First-principles data

Compound  Space group  Case  Functional  Ionization potential [eV]  measured
R-niobium pentoxide(100) surface  -  19.3 Å thick  GGA-PBEsol  5.79  Nb2O5 (phase not stated): ionisation energy 7.79 eV
monoclinic silicon(001) surface  C2/m, monoclinic  hydrogen-terminated film, 11.1 Å thick  HSE  5.43  -